First-principles data

Task: estimate the r2SCAN+rVV10 result for the V_Fe^× defect in FeIrGa (No. 189) (relative to the pure elements, supercell of 27 atoms) (remark: doubtful: it includes the strain energy of another functional's geometry).
Answer: E_f 1.39 eV

Task: estimate the GGA-PBEsol result for the Hg_Zn^× defect (site 3 of 4) in Cd3HgZn4S8 (No. 6) (relative to the pure elements, supercell of 32 atoms).
Answer: E_f 1.12 eV